Simulation summary

Task: estimate the rev-vdW-DF2 on r2SCAN+rVV10 geometries result for one Ga atom on free-standing monolayer h-BN with a four-atom hole (one B and its three neighbours) (remark: the same calculation in r2SCAN+rVV10 missed its lab check; the top is a crossing of two electronic states).
Answer: energy relative to the free atom (at the transition state for passing through) 1.53 eV and energy relative to an adatom on the pristine sheet (at the transition state for passing through) 1.84 eV

Q: What does LAK on r2SCAN geometries give for an O atom (bonded to 1 In and 3 Ga at 1.95 to 2.27 Å) in a-InGaO (In:Ga = 2:1) (defect-free quenched configuration #2) (remark: such values missed their lab check; a learned potential made the glass)?
A: The quadrupole coupling C_Q of ¹⁷O is -2.35 MHz.

Q: What does PBEsol on HSE06 geometries give for an O vacancy neighboring H at an interstitial site (V_O–H_i) in m-zirconia (charge -2, spin 1/2, on the O site with 4 Zr at a mean 2.21 Å, about C1 symmetry, nucleus: H with 2 Zr at 1.98 to 2.07 Å and 1 O at 2.27 Å, part of the defect, 3.49 Å from the atom with the most spin)?
A: The isotropic ¹H hyperfine coupling a is 0.29 MHz, the axial ¹H hyperfine coupling b (A∥ = a + 2b) is 1.54 MHz and the net spin on the atom (in its Voronoi cell) is 0.016 electrons.

Q: What does HISS + transition-state theory with a kT/h prefactor give for oxygen vacancy near the a-SiO2/a-InGaZnO4 interface (1.3 Å into the amorphous SiO2 from interface 2, total charge +1, reaction: among the atoms of Si-H-Si, a step that breaks In-O, Zn-O, Zn-O, O-Si and Si-H and forms In-O, Zn-O, Si-Si and O-H) (remark: one path at one site in one model; a more direct path may be much lower; an end point may not be fully relaxed; more than one step, with one saddle converged; not checked against measurements)?
A: The log10 of the zero-point-corrected forward rate per second (at 125 °C) is -31.6 and the log10 of the zero-point-corrected forward rate per second (at 400 °C) is -13.2.